{"compound": "MgO (magnesium oxide)", "space_group": "Fm-3m", "system": "defect pair of a Ga atom occupying a Mg lattice site and a Li atom occupying a Mg lattice site, charge -1, spin 1/2, about C2v symmetry, nucleus: Mg with 6 O at 2.02 to 2.11 Å, 4.36 Å from the atom with the most spin, mean of 2 alike", "method": "DD-PBE0 on HSE06 geometries", "remark": "this charge is never the stable one", "e²qQ/h for ²⁵Mg [MHz]": -5.25, "spin-up minus spin-down electron count in the atom's Voronoi cell [electrons]": 0.009}
{"compound": "monoclinic ZrO2", "space_group": "P21/c", "system": "F on O's site next to Mg on Zr's site, charge 0, spin 1/2, on the O site with 3 Zr at a mean 2.09 Å, about C1 symmetry, nucleus: Mg with 1 F at 2.06 Å and 6 O at 2.14 to 2.45 Å, part of the defect, 2.18 Å from the atom with the most spin", "method": "r2SCAN on HSE06 geometries", "remark": "this charge is never the stable one", "e²qQ/h for ²⁵Mg [MHz]": -4.20, "spin-up minus spin-down electron count in the atom's Voronoi cell [electrons]": -0.003}
{"compound": "alpha-alumina", "system": "defect pair of a Mg atom occupying an Al lattice site and a Si atom occupying an Al lattice site, charge -1, spin 1/2, about C1 symmetry, nucleus: Mg with 6 O at 1.94 to 2.09 Å, part of the defect, 3.11 Å from the atom with the most spin", "method": "r2SCAN on HSE06 geometries", "remark": "this charge is never the stable one", "e²qQ/h for ²⁵Mg [MHz]": 3.48, "spin-up minus spin-down electron count in the atom's Voronoi cell [electrons]": 0.001}
{"compound": "4H-silicon carbide", "system": "defect pair of a Mg atom occupying a Si lattice site and a Si-on-C antisite, 4H polytype, charge -1, spin 1/2, on the quasi-cubic site of C and the quasi-cubic site of Si, about C3v symmetry, nucleus: Mg with 4 C at 2.03 to 2.41 Å and 4 Si at 2.40 to 2.64 Å, part of the defect, 2.4 Å from the atom with the most spin", "method": "DD-PBE0 on HSE06 geometries", "e²qQ/h for ²⁵Mg [MHz]": 19.9, "spin-up minus spin-down electron count in the atom's Voronoi cell [electrons]": 0.079}
{"compound": "diamond (carbon)", "system": "Mg–vacancy pair, charge -2, spin 1, about D3d symmetry, nucleus: Mg with 6 C at 2.06 to 2.07 Å, part of the defect, 2.06 Å from the atom with the most spin", "method": "HSE", "e²qQ/h for ²⁵Mg [MHz]": -8.74, "η": 0.00, "spin-up minus spin-down electron count in the atom's Voronoi cell [electrons]": 0.048, "net s-electron spin within the atom's projector augmented-wave sphere [electrons]": -0.009, "p-orbital spin population in the atom's PAW sphere [electrons]": -0.013, "integrated d spin density inside the atomic PAW sphere [electrons]": 0.050}
{"compound": "HfO2", "space_group": "Pca21", "system": "Mg on Hf's site next to Mg on Hf's site, charge -1, spin 1/2, about C1 symmetry, nucleus: Mg with 7 O at 1.95 to 2.35 Å, part of the defect, 2.06 Å from the atom with the most spin", "method": "HSE", "remark": "this charge is never the stable one; the electron may be partly the host's own; the sign means little, as η is near 1", "e²qQ/h for ²⁵Mg [MHz]": 5.87, "η": 0.99}
{"compound": "beta-gallium oxide", "space_group": "C2/m", "system": "defect pair of a Mg atom occupying a Ga lattice site and a Zn atom occupying a Ga lattice site, charge 0, spin 1, on the Ga site with 4 O at a mean 1.84 Å and the Ga site with 6 O at a mean 2.00 Å, about C1 symmetry, nucleus: Mg with 6 O at 2.01 to 2.13 Å, part of the defect, 2.07 Å from the atom with the most spin", "method": "r2SCAN on HSE06 geometries", "remark": "the ground state is unsure", "e²qQ/h for ²⁵Mg [MHz]": -3.92, "spin-up minus spin-down electron count in the atom's Voronoi cell [electrons]": -0.004}